First-principles data

Formula, Space group, Case, Functional, Remark, Result
single Se atom on a freestanding 1H-WS2 monolayer with one S vacancy in the top surface, -, -, rev-vdW-DF2 on r2SCAN+rVV10 geometries, barely checked against measurements, "binding energy (at its deepest site, against the free atom, positive if bound) 5.37 eV"
isolated Bi atom on a suspended pristine 1T-PtSe2 monolayer, -, -, rev-vdW-DF2 on r2SCAN+rVV10 geometries, the same calculation in r2SCAN+rVV10 missed its lab check; may not be converged, "binding energy (at its deepest site, against the free atom, positive if bound) 1.09 eV; energy relative to the free atom (at the transition state for passing through) 1.34 eV"
Pd single atom on a free-standing 1H-WSe2 monolayer with a single O-for-Se substitution in the top Se layer, -, -, rev-vdW-DF2 on r2SCAN+rVV10 geometries, the same calculation in r2SCAN+rVV10 missed its lab check, "binding energy (at its deepest site, against the free atom, positive if bound) 1.97 eV; energy relative to the free atom (at the transition state for passing through) 1.61 eV; energy relative to an adatom on the pristine sheet (at its deepest site) -0.01 eV; energy relative to an adatom on the pristine sheet (at the transition state for passing through) 3.57 eV"
single Ti adatom on free-standing monolayer h-BN containing a B monovacancy with its 3 edge atoms substituted by O, -, -, RPBE on r2SCAN+rVV10 geometries, the same calculation in r2SCAN+rVV10 missed its lab check, "binding energy (at its deepest site, against the free atom, positive if bound) 1.19 eV; energy relative to the free atom (at the transition state for passing through) 1.01 eV; energy relative to an adatom on the pristine sheet (at its deepest site) -0.82 eV; energy relative to an adatom on the pristine sheet (at the transition state for passing through) 1.38 eV"
single K atom on free-standing graphene with a three-atom vacancy, -, -, rev-vdW-DF2 on r2SCAN+rVV10 geometries, the same calculation in r2SCAN+rVV10 missed its lab check, "binding energy (at its deepest site, against the free atom, positive if bound) 2.51 eV; energy relative to the free atom (at the transition state for passing through) 1.83 eV; energy relative to an adatom on the pristine sheet (at its deepest site) -1.26 eV; energy relative to an adatom on the pristine sheet (at the transition state for passing through) 3.07 eV"
tetragonal CuAl2, I4/mcm, "C-H interstitial pair, structure: θ phase, supercell: 96 sites, pair distance: 3.86 Å, shared host neighbors: 1, Al neighbors: 5 for C, 2 for H", RPBE on rescaled r2SCAN geometries, not checked against measurements, binding energy (positive if they attract) 0.049 eV
Ru, P63/mmc, "O-O pair (interstitial O), 96-site supercell, 3.10 Å apart, sharing no host neighbours, each O beside 4 Ru", r²SCAN, "not checked against measurements; the interaction reaches far, so further shells and periodic images may matter", binding energy (positive if they attract) 0.449 eV
one Hf atom on suspended single-layer 1H-MoS2 with a pair of neighbouring V_S in the upper face, -, -, r2SCAN+rVV10, this method missed its lab check, "binding energy (at its deepest site, against the free atom, positive if bound) 7.10 eV; energy relative to the free atom (at the transition state for passing through) -3.02 eV; energy relative to bulk Hf (at its deepest site) -0.41 eV; energy relative to bulk Hf (at the transition state for passing through) 3.66 eV; energy relative to an adatom on the pristine sheet (at its deepest site) -4.30 eV; energy relative to an adatom on the pristine sheet (at the transition state for passing through) -0.23 eV"
Cu adatom on substrate-free graphene with a nanopore of four missing atoms (one C and its three nearest neighbours), -, -, HSE06+rVV10 on r2SCAN+rVV10 geometries, the same calculation in r2SCAN+rVV10 missed its lab check, "binding energy (at its deepest site, against the free atom, positive if bound) 2.20 eV; energy relative to an adatom on the pristine sheet (at its deepest site) -1.95 eV"
"one W atom on free-standing nanoporous graphene with a pore made by removing one carbon hexagon, its 6 rim atoms replaced by O", -, -, RPBE on r2SCAN+rVV10 geometries, the same calculation in r2SCAN+rVV10 missed its lab check, "binding energy (at its deepest site, against the free atom, positive if bound) 0.50 eV; energy relative to the free atom (at the transition state for passing through) 0.83 eV; energy relative to an adatom on the pristine sheet (at its deepest site) -0.45 eV; energy relative to an adatom on the pristine sheet (at the transition state for passing through) 0.88 eV"
one Sn atom on free-standing monolayer 1H-MoS2 with two neighbouring S vacancies in the upper face, -, -, RPBE on r2SCAN+rVV10 geometries, the same calculation in r2SCAN+rVV10 missed its lab check, "binding energy (at its deepest site, against the free atom, positive if bound) 2.50 eV; energy relative to the free atom (at the transition state for passing through) 2.54 eV; energy relative to an adatom on the pristine sheet (at its deepest site) -1.87 eV; energy relative to an adatom on the pristine sheet (at the transition state for passing through) 3.18 eV"
lone Ni atom on a substrate-free pristine GaSe single layer, -, -, r2SCAN+rVV10, this method missed its lab check, "binding energy (at its deepest site, against the free atom, positive if bound) 3.93 eV; energy relative to the free atom (at the transition state for passing through) -2.42 eV; energy relative to bulk Ni (at its deepest site) 0.92 eV; energy relative to bulk Ni (at the transition state for passing through) 2.43 eV"